DFT results

diamond cubic Si in Fd-3m, interstitial Ta, charge +2, spin 3/2, about Td symmetry, nucleus: Si with 4 Si at 2.35 to 2.36 Å, 5.96 Å from the atom with the most spin, mean of 12 alike / r2SCAN on HSE06 geometries (remark: sensitive to the k-mesh) / net spin on the atom (in its Voronoi cell): 0.010 electrons